Computed values

[r²SCAN] trigonal Pt2IrMg7 in P3m1: plasma frequency = 4.98 eV, rms Fermi velocity = 7.64 ×10⁵ m/s, resistivity times mean free path = 17.1 ×10⁻¹⁶ Ω m², lowest plasma frequency = 4.19 eV, highest plasma frequency = 5.33 eV, resistivity times mean free path along best axis = 14.9 ×10⁻¹⁶ Ω m²
[r²SCAN] tetragonal ordered CaPd2Sn0.5Si1.5 in P-4m2: plasma frequency = 5.12 eV, rms Fermi velocity = 6.76 ×10⁵ m/s, resistivity times mean free path = 13.0 ×10⁻¹⁶ Ω m², lowest plasma frequency = 3.19 eV, highest plasma frequency = 5.85 eV, resistivity times mean free path along best axis = 9.78 ×10⁻¹⁶ Ω m²
[r²SCAN] La5NiAu2 in Pbam: plasma frequency = 2.02 eV, rms Fermi velocity = 1.95 ×10⁵ m/s, resistivity times mean free path = 26.0 ×10⁻¹⁶ Ω m², lowest plasma frequency = 1.60 eV, highest plasma frequency = 2.65 eV, resistivity times mean free path along best axis = 16.7 ×10⁻¹⁶ Ω m²
[r²SCAN] monoclinic Ag5Si2S7 in Cc: plasma frequency = 0.87 eV, rms Fermi velocity = 0.87 ×10⁵ m/s, resistivity times mean free path = 64.3 ×10⁻¹⁶ Ω m², lowest plasma frequency = 0.82 eV, highest plasma frequency = 0.95 eV, resistivity times mean free path along best axis = 53.0 ×10⁻¹⁶ Ω m²